First-principles data

Calculations on an isolated sheet of hexagonal NbS2 (No. 194) (5 monolayers) with PBE+D3(BJ) yield a cleaving energy of 0.6 J/m2.

Calculations on an isolated sheet of trigonal ZrAsBr (No. 156) (2 monolayers) with PET-OMAD-S+D3(BJ) (machine-learned potential) yield a cleaving energy of 0.7 J/m2.

Calculations on an isolated sheet of hexagonal ordered GaTe0.5Se0.5 (No. 186) (3 monolayers) with LDA yield a cleaving energy of 0.2 J/m2.

With LDA, we obtain for an isolated sheet of orthorhombic ordered Sn0.5Ge0.5S (No. 26) (3 monolayers) a cleaving energy of 0.6 J/m2.

Calculations on an isolated sheet of monoclinic ordered H2Mg0.5Cd0.5O2 (No. 12) (layer count 1) with PET-MAD-S 1.6+D3(BJ) (machine-learned potential) yield a cleaving energy of 0.6 J/m2.

Calculations on an isolated sheet of triclinic MoTe4Br (No. 2) (2 monolayers) with r²SCAN+D3(BJ) yield a cleaving energy of 0.3 J/m2.

With LDA, we obtain for a sheet of Al2PbGeI2 (P3m1) (1 layer) a cleaving energy of 0.2 J/m2.

Calculations on a sheet of C (R-3m) (2 layers) with LDA yield a cleaving energy of 0.2 J/m2.

With PBE+D3(BJ), we obtain for an isolated sheet of monoclinic ordered BiSbSe1.5Te1.5 (No. 12) (layer count 1) a cleaving energy of 0.4 J/m2.

With PBE+D3(BJ), we obtain for an isolated sheet of rhombohedral CdCl2 (No. 166) (4 monolayers) a cleaving energy of 0.2 J/m2.

With PET-MAD-S 1.6+D3(BJ) (machine-learned potential), we obtain for an isolated sheet of orthorhombic AgBiOCl2 (No. 63) (2 monolayers) a cleaving energy of 0.9 J/m2.

With PET-OMat-S+D3(BJ) (machine-learned potential), we obtain for an isolated sheet of monoclinic ordered Sb2S0.5Se0.5Te2 (No. 6) (layer count 1) a cleaving energy of 0.4 J/m2.

Calculations on a sheet of AlIn3Se4 (P1) (4 layers) with r²SCAN+D4 yield a cleaving energy of 0.3 J/m2.

With PBE+D3(BJ), we obtain for an isolated sheet of monoclinic Sn3S4Se2 (No. 8) (layer count 1) a cleaving energy of 0.3 J/m2.

With r²SCAN+D3(BJ)-ATM, we obtain for a sheet of InGaTe2 (P63mc) (2 layers) a cleaving energy of 0.2 J/m2.

With PET-MAD-S 1.6+D3(BJ) (machine-learned potential), we obtain for an isolated sheet of rhombohedral ordered In0.5Ga0.5Se (No. 160) (layer count 1) a cleaving energy of 0.3 J/m2.

Calculations on a sheet of ZrSnN2Cl2 (C2/m) (1 layer) with PBE+D3(BJ) yield a cleaving energy of 0.3 J/m2.

With PBE+D3(BJ), we obtain for an isolated sheet of monoclinic InAlS3 (No. 8) (2 monolayers) a cleaving energy of 0.3 J/m2.

With PBE+D3(BJ), we obtain for an isolated sheet of monoclinic ZrSn2Se6 (No. 12) (layer count 1) a cleaving energy of 0.4 J/m2.

Calculations on an isolated sheet of monoclinic ordered In0.75Ga0.25Se (No. 6) (2 monolayers) with PBE+D3(BJ) yield a cleaving energy of 0.3 J/m2.

Calculations on an isolated sheet of orthorhombic BN (No. 42) (layer count 1) with rev-vdW-DF2 yield a cleaving energy of 0.3 J/m2.

With LDA, we obtain for a sheet of CdSnI3Br (Cm) (2 layers) a cleaving energy of 0.2 J/m2.

Calculations on a sheet of BiSbTe3 (P2/m) (2 layers) with PBE+D3(BJ) (remark: doubtful: differences from other cells or methods may come from unequal k-meshes, smearings or other settings) yield a cleaving energy of 0.4 J/m2.

With PBE+D3(BJ), we obtain for an isolated sheet of monoclinic BiSb5Te9 (No. 8) (layer count 1) a cleaving energy of 0.5 J/m2.